Crystal  Space group  System  Functional  Remark  Result
Li2AlBTe4  Pc  -  B3LYP  -  formation energy -0.6 eV/atom
O7SeTe2  Pmn2_1  -  r2SCAN+D4  -  volume 15 Å³/atom
vanadium(II) oxide  Cmcm  -  r2SCAN+DMFT at 600 K with no U on the anions, paramagnetic, at long wavelengths  -  long-wave refractive index by DMFT 2.45
MnTiGeO5  P-1  -  r2SCAN+U  -  calculated least direct gap 2.62 eV; calculated band gap with spin-orbit coupling 2.53 eV
LiAlSi7As2  P-3m1  -  r2SCAN  -  density 2.76 g/cm³; energy above competing phases 60 meV/atom; cohesive energy 4.14 eV/atom; states at Fermi level 0.14 per eV per atom
Mg2InSbTe2  P3m1  (11-20) surface  r2SCAN+rVV10  -  surface energy 0.5 J/m2
CuBS2  I-42d  -  r2SCAN  -  magnetic moment 0.0 μB/atom
dibarium nitride  I4/mcm  -  r2SCAN+rVV10  the magnetic order is undecided  largest atomic moment 0.03 μB; magnetisation 0.08 T; size of the spin polarisation at Fermi level 3 %
LaNbO4  P21  -  r2SCAN  -  formation energy -3.4 eV/atom
CTc4  R-3m  -  r2SCAN  -  density 10.73 g/cm³; energy above competing phases 90 meV/atom; cohesive energy 6.49 eV/atom; states at Fermi level 0.63 per eV per atom
BSb3Zr5  P6_3/mcm  -  PBEsol  -  bulk modulus 131 GPa
LaSb4Sc2Th  R-3m  (01-18) slab  r2SCAN  -  work function 3.7 eV